compound	space group	system	functional	result
K3V5O14	P31m	-	r2SCANh	theoretical band gap 3.29 eV
zincblende CaTe	-	temperature: 300	Boltzmann equation in PET-MAD, on a structure that the potential relaxed and DFT didn't	share of the lattice thermal conductivity that is tunnelling between modes at 300 K by the Boltzmann equation in a learned potential 1.14 %; share of the heat-carrying phonons' scattering that is by four-phonon collisions at 300 K by the Boltzmann equation in a learned potential 19.7 %; free path beyond which half of the heat is carried at 300 K by the Boltzmann equation in a learned potential 33.2 nm; lattice thermal conductivity along a at 300 K by the Boltzmann equation in a learned potential 4.42 W/(m K); lattice thermal conductivity along b at 300 K by the Boltzmann equation in a learned potential 4.42 W/(m K); lattice thermal conductivity along c at 300 K by the Boltzmann equation in a learned potential 4.42 W/(m K)